We ran r2SCAN on RbKMg₂Bi₂ (space group P4mm) and found that its calculated band gap is 0.87 eV.
When MgYbGa₄ (space group P-6m2) is calculated with HSE06, the calculated band gap is 0.00 eV.
When Fe(Rh) in Rh₃Pt (space group Pm-3m) (1 of 24 replaced) is calculated with PBEsol (remark: doubtful), the net spin moment of the cell is 1.417 μB.
We ran PBEsol on Be(Pt) in Pt₂B (space group P6₃/mmc) (1 of 16 replaced) and found that its substitution energy is 0.09 eV.